1. orthorhombic thorium tantalum oxide (ThTa<sub>2</sub>O<sub>7</sub>) (space group Imma, No. 74): BSE on r2SCAN linear dichroism in O K-edge XAS 1.58 Mb, E<sub>CBM</sub> − E<sub>peak</sub> for the first O K-edge XANES peak (BSE) 0.9 eV